First-principles data

We ran transition-state theory on optB88-vdW//r2SCAN+rVV10 on the reaction Ru(EtCp)2 → C14H17Ru* + H* (by C-H scission; Ru(EtCp)2 = bis(ethylcyclopentadienyl)ruthenium) at a full inhibitor layer of benzenethiol (bound by PhSH → C6H5S* + ½ H2; 1.9 per nm²), less one molecule per cell, on bare Ru(0001) (1.57 nm² cell, gas at 10 Pa) (remark: not checked against measurements; an unconfirmed saddle; the inhibitors move aside, over an unknown barrier; with estimated vibrations) and found that its Arrhenius activation energy of the reaction from the adsorbed state (250 °C) is 0.72 eV, its log10 of the rate constant of the reaction from the adsorbed state in s⁻¹ (250 °C) is 6.2, its log10 of the reverse rate constant in s⁻¹ (250 °C) is 7.0 and its log10 of the reaction probability per collision (250 °C) is 0.0.